interstitial O at the coincidence interface of Al-terminated θ-CuAl2(001) with Ta-terminated WC-type TaN(0001), most stable site, one solute atom per 1.08 nm², matched at 3:15 surface cells, rotated by 15°, TaN strained by 0.1% and -3.7% by DFT-r2SCAN (remark: an idealized interface, with no sites tried inside the TaN) => shortest O-Al distance from the solute 1.80 Å, Voronoi volume of the O solute 13.0 Å³